Computed values

amorphous In-Ga oxide (In:Ga = 2:1), Ga atom (bonded to 4 O; 2.96 Å from the defect) at an O vacancy holding two H (charge 0; as two H on metals; the missing O was bonded to 2 In and 2 Ga; nearest metals Ga at 2.0 Å, Ga at 2.0 Å, In at 2.6 Å, In at 2.6 Å and Ga at 3.5 Å) | r2SCAN (remark: such values missed their lab check; a learned potential made the glass) | ⁷¹Ga quadrupolar coupling constant C_Q: 23.1 MHz | quadrupolar asymmetry parameter η_Q: 0.52
amorphous In-Ga-Zn-O (In:Ga:Zn = 1:4:1), Ga atom (bonded to 4 O; 3.47 Å from the defect) at interstitial H (charge +1; as a hydroxyl; nearest metals Ga at 2.4 Å, Zn at 2.5 Å, In at 2.6 Å, In at 2.8 Å and Zn at 3.4 Å) | r2SCAN (remark: such values missed their lab check; a learned potential made the glass) | ⁷¹Ga quadrupolar coupling constant C_Q: 18.6 MHz | quadrupolar asymmetry parameter η_Q: 0.76
amorphous indium gallium oxide with an atomic In:Ga ratio of 1:5, Ga atom (bonded to 5 O; 2.50 Å from the defect) at interstitial H (charge +1; as a hydroxyl; nearest metals Ga at 2.5 Å, Ga at 2.6 Å, In at 2.7 Å, Ga at 3.2 Å and Ga at 3.4 Å) | r2SCAN (remark: such values missed their lab check; a learned potential made the glass; includes a lasting rearrangement of the glass) | ⁷¹Ga quadrupolar coupling constant C_Q: 13.1 MHz | quadrupolar asymmetry parameter η_Q: 0.64
amorphous gallium zinc oxide with an atomic Ga:Zn ratio of 2:1, Ga atom (bonded to 5 O at 1.89 to 2.00 Å), quenched, defect-free, sample ID 8 | HSE06 on r2SCAN geometries (remark: such values missed their lab check; a learned potential made the glass) | ⁷¹Ga quadrupolar coupling constant C_Q: 16.9 MHz
amorphous gallium zinc oxide with an atomic Ga:Zn ratio of 5:1, Ga atom (bonded to 4 O; 2.47 Å from the defect) at an O vacancy with one H 4.0 Å away (charge +1; as H on metal; the missing O was bonded to 3 Ga; the metals nearest to the vacant site are Ga at 1.7 Å, Ga at 2.1 Å, Ga at 2.4 Å, Ga at 3.0 Å and Ga at 3.4 Å) | LAK on r2SCAN geometries (remark: such values missed their lab check; a learned potential made the glass; includes a lasting rearrangement of the glass; the sign means little, as η is near 1) | ⁷¹Ga quadrupolar coupling constant C_Q: 16.1 MHz
Ga2O3 (amorphous), Ga atom (neighbours O at 1.91, 1.91, 1.92 and 1.99 Å; H at 1.64 Å; nearest metal Ga at 2.75 Å; 1.64 Å from the defect) at an O vacancy with one H 2.6 Å away (charge -1; as H on metal; the missing O was bonded to 4 Ga; the metals nearest to the vacant site are Ga at 1.5 Å, Ga at 1.8 Å, Ga at 2.3 Å, Ga at 2.3 Å and Ga at 3.3 Å) | HSE06 on r2SCAN geometries (remark: such values missed their lab check; a learned potential made the glass; metals trap two of the electrons) | ⁷¹Ga quadrupolar coupling constant C_Q: 11.8 MHz | quadrupolar asymmetry parameter η_Q: 0.49
amorphous In-Ga-Zn oxide (In:Ga:Zn = 3:1:1), Ga atom (bonded to 4 O; 3.00 Å from the defect) at interstitial H (charge +1; as a hydroxyl; nearest metals Zn at 2.4 Å, Zn at 2.4 Å, In at 2.7 Å, In at 2.9 Å and Ga at 3.0 Å) | LAK on r2SCAN geometries (remark: such values missed their lab check; a learned potential made the glass) | ⁷¹Ga quadrupolar coupling constant C_Q: 21.6 MHz
amorphous In-Ga oxide (In:Ga = 1:2), Ga atom (bonded to 4 O; 3.76 Å from the defect) at an O vacancy (charge +2; the missing O was bonded to 3 Ga; nearest metals Ga at 2.2 Å, Ga at 2.6 Å, Ga at 2.6 Å, Ga at 3.1 Å and Ga at 3.2 Å) | r2SCAN (remark: such values missed their lab check; a learned potential made the glass; includes a lasting rearrangement of the glass) | ⁷¹Ga quadrupolar coupling constant C_Q: -9.9 MHz | quadrupolar asymmetry parameter η_Q: 0.55
amorphous In-Ga-Zn-O (In:Ga:Zn = 3:2:1), Ga atom (bonded to 4 O; 2.36 Å from the defect) at interstitial H (charge -1; as a hydroxyl; nearest metals Ga at 2.4 Å, In at 2.5 Å, In at 2.8 Å, In at 3.0 Å and In at 3.6 Å) | LAK on r2SCAN geometries (remark: such values missed their lab check; a learned potential made the glass; it may ionize in a larger cell; metals trap two of the electrons, and in HSE06 such forms are almost never as stable as charge +1) | ⁷¹Ga quadrupolar coupling constant C_Q: -19.7 MHz
amorphous In-Ga-Zn oxide (In:Ga:Zn = 3:1:2), Ga atom (bonded to 4 O; 3.88 Å from the defect) at an O vacancy (charge 0; the missing O was bonded to 4 In; nearest metals In at 2.0 Å, In at 2.1 Å, In at 2.2 Å, In at 2.6 Å and Ga at 3.5 Å) | HSE06 on r2SCAN geometries (remark: such values missed their lab check; a learned potential made the glass; includes a lasting rearrangement of the glass) | ⁷¹Ga quadrupolar coupling constant C_Q: 12.5 MHz
amorphous In-Ga-Zn-O (In:Ga:Zn = 1:1:4), Ga atom (bonded to 4 O; 3.23 Å from the defect) at interstitial H (charge -1; as a hydroxyl; nearest metals Zn at 2.5 Å, Zn at 2.5 Å, Zn at 2.5 Å, Zn at 2.8 Å and Ga at 3.2 Å) | r2SCAN (remark: such values missed their lab check; a learned potential made the glass; it may ionize in a larger cell; metals trap two of the electrons, and in HSE06 such forms are almost never as stable as charge +1) | ⁷¹Ga quadrupolar coupling constant C_Q: 6.7 MHz | quadrupolar asymmetry parameter η_Q: 0.79
amorphous gallium zinc oxide with an atomic Ga:Zn ratio of 1:5, Ga atom (bonded to 4 O; to 5 O without the defect; 3.33 Å from the defect) at interstitial H (charge -1; as a hydroxyl; nearest metals Zn at 2.5 Å, Zn at 2.6 Å, Zn at 2.7 Å, Zn at 2.8 Å and Zn at 2.9 Å) | r2SCAN (remark: such values missed their lab check; a learned potential made the glass; metals trap two of the electrons, and in HSE06 such forms are almost never as stable as charge +1; includes a lasting rearrangement of the glass) | ⁷¹Ga quadrupolar coupling constant C_Q: 19.5 MHz | quadrupolar asymmetry parameter η_Q: 0.40
amorphous gallium zinc oxide with an atomic Ga:Zn ratio of 1:2, Ga atom (bonded to 4 O; 3.62 Å from the defect) at an O vacancy holding two H (charge 0; as two H on metals; the missing O was bonded to 4 Zn; nearest metals Zn at 1.6 Å, Zn at 1.8 Å, Zn at 2.3 Å, Zn at 2.6 Å and Zn at 3.4 Å) | LAK on r2SCAN geometries (remark: such values missed their lab check; a learned potential made the glass) | ⁷¹Ga quadrupolar coupling constant C_Q: -13.1 MHz
amorphous gallium zinc oxide with an atomic Ga:Zn ratio of 1:1, Ga atom (bonded to 4 O; 3.80 Å from the defect) at an O vacancy holding two H (charge +2; as one H on metal and a hydroxyl; the missing O was bonded to 2 Ga and 1 Zn; nearest metals Ga at 1.8 Å, Zn at 2.2 Å, Ga at 2.9 Å, Zn at 3.1 Å and Ga at 3.2 Å) | LAK on r2SCAN geometries (remark: such values missed their lab check; a learned potential made the glass) | ⁷¹Ga quadrupolar coupling constant C_Q: -15.1 MHz
amorphous In-Ga-Zn-O (In:Ga:Zn = 1:3:2), Ga atom (bonded to 4 O; to 5 O without the defect; 2.38 Å from the defect) at an O vacancy (charge +2; the missing O was bonded to 1 In, 2 Ga and 1 Zn; nearest metals In at 2.1 Å, Zn at 2.3 Å, Ga at 2.4 Å, Ga at 2.4 Å and In at 2.8 Å) | LAK on r2SCAN geometries (remark: such values missed their lab check; a learned potential made the glass) | ⁷¹Ga quadrupolar coupling constant C_Q: 17.7 MHz
amorphous In-Ga-Zn-O (In:Ga:Zn = 2:3:1), Ga atom (bonded to 4 O; 2.79 Å from the defect) at an O vacancy holding one H (charge +1; as H on metal; the missing O was bonded to 1 In and 2 Ga; nearest metals Ga at 1.6 Å, In at 2.5 Å, Ga at 2.8 Å, Ga at 2.8 Å and In at 3.2 Å) | r2SCAN (remark: such values missed their lab check; a learned potential made the glass; includes a lasting rearrangement of the glass; the sign means little, as η is near 1) | ⁷¹Ga quadrupolar coupling constant C_Q: -9.3 MHz | quadrupolar asymmetry parameter η_Q: 0.98
amorphous indium gallium oxide with an atomic In:Ga ratio of 1:1, Ga atom (bonded to 4 O; 2.67 Å from the defect) at an O vacancy with one H 2.6 Å away (charge -1; as H on metal; the missing O was bonded to 2 In and 1 Ga; the metals nearest to the vacant site are Ga at 1.6 Å, In at 1.9 Å, In at 2.0 Å, Ga at 3.6 Å and In at 3.7 Å) | r2SCAN (remark: such values missed their lab check; a learned potential made the glass; metals trap two of the electrons, and in HSE06 such forms are almost never as stable as charge +1) | ⁷¹Ga quadrupolar coupling constant C_Q: -22.0 MHz | quadrupolar asymmetry parameter η_Q: 0.22
amorphous In-Ga-Zn oxide (In:Ga:Zn = 1:2:1), Ga atom (bonded to 4 O at 1.80 to 1.92 Å), defect-free, quenched sample 7 | r2SCAN (remark: such values missed their lab check; a learned potential made the glass; the sign means little, as η is near 1) | ⁷¹Ga quadrupolar coupling constant C_Q: -18.3 MHz | quadrupolar asymmetry parameter η_Q: 0.96